Calculated properties

tetragonal Ge2 Hf1 O8 Zr1 (space group I-4m2, tetragonal) | MACE-MPA-0 (machine-learned potential) | volume 12.0 Å³ per atom
AlS (space group P63/mmc), at 1.5 GPa | optPBE-vdW | volume 21.5 Å³ per atom